1. wurtzite AlN [P6₃mc], Hf–B complex (Hf_Al–B_Al), charge 0, spin 1/2, about C1 symmetry, nucleus: Al with 4 N at 1.88 to 1.95 Å, 2.87 Å from the atom with the most spin: DD-PBE0 on HSE06 geometries (remark: the sign means little, as η is near 1) quadrupole coupling eQVzz/h of ²⁷Al 3.85 MHz
2. α-Al₂O₃ [R3̄c], Mo replacing Al, charge -1, spin 1, about C3 symmetry, nucleus: Al with 6 O at 1.80 to 1.99 Å, 3.49 Å from the atom with the most spin, mean of 3 alike: DD-PBE0 on HSE06 geometries quadrupole coupling eQVzz/h of ²⁷Al -4.68 MHz, net spin on the atom (in its Voronoi cell) 0.003 electrons